Calculated properties

At the HSE06//r²SCAN+rVV10 level, the removal of one surface atom as GeBr4(g) on Ge(111), with one H on each top Ge atom, after replacing 4.8 H per nm² by Br (1.25 nm² cell) (remark: not checked against measurements; an upper bound) shows a removal energy (at the easiest site found, with any ligands taken from the surface) of 4.94 eV.